Simulation summary

SmSI (R-3m) by vdW-DF-cx => E_form -1.8 eV/atom
Be2SrK2F8 (R-3m) by r2SCAN => volume 13 Å3/atom
HgI4 (C2/c), non-spin-polarized by r²SCAN+rVV10 => crystal density 5.61 g/cm^3, E_coh 1.44 eV/atom, N(EF) 0.18 per eV per atom
lead(II) fluoride (PbF2) (P-62c) by HSE06 => calculated minimum vertical gap between the valence and conduction bands 5.23 eV; vs lab value: PbF2 (cubic, Fm-3m): band gap 5.0 eV
Sr3Co(CN)3 (P63/m) by Boltzmann equation in r²SCAN => r2SCAN BTE lattice thermal conductivity at 300 K, averaged over x, y and z 2.25 W/m-K
CdPd5CsS2 (P4/mmm) by PBEsol => crystal density 8.18 g/cm^3, N(EF) 0.59 per eV per atom
Th2Zr3B10 (P6/mmm) by r2SCAN => volume 12 Å3/atom
Sn2SrAs2 (R-3m) by r2SCAN => crystal density 5.63 g/cm^3, decomposition energy (negative if stable) -20 meV per atom, E_coh 3.44 eV/atom, N(EF) 0.01 per eV per atom
Zn2Ir2Th (I4/mmm), element: Zn by PBEsol, harmonic => lowest non-acoustic phonon frequency at Γ using the PBEsol functional (negative values denote imaginary modes) 64 1/cm, PBEsol maximum zone-center phonon frequency without the nonanalytic term 196 1/cm, min ωph(q) over cell-doubling q (PBEsol, < 0 if imaginary) -29 1/cm, most negative imaginary-mode wavenumber calculated with the PBEsol functional (0 if none) -29 1/cm, maximum phonon frequency (PBEsol) 215 1/cm
RuMo (P4/mmm) by r2SCAN => volume 15 Å3/atom
Rh4H3 (Fd-3m) by r2SCAN => volume 9 Å3/atom
MgNiO2 (Fd-3m) by r²SCAN+U => calculated energy band gap 3.8 eV